Simulation summary

crystal; symmetry; theory; volume [Å^3/atom]
IrPtAl2; Pmmm; HSE06 hybrid DFT; 14
SrZn2AlGe; I4mm; MS-PBEl; 21